Simulation summary

RPBE ΔSCF on r2SCAN+rVV10 geometries run on pristine platinum (111) substrate, surface Pt atom (bonded to 9 Pt, and to 2 C of the adsorbate; 0.1 Å above the adsorbate-free surface's top heavy atom; one of 2 alike) beside intact adsorbed pyridine, coverage 0.94 per nm² (remark: its lab check passed, but had no case like this) finished: core-level Pt 4f7/2 binding energy (from the Fermi level, calibrated to one measured line) = 71.55 eV, core-level Pt 4f7/2 binding-energy shift (relative to the substrate's own line) = 0.49 eV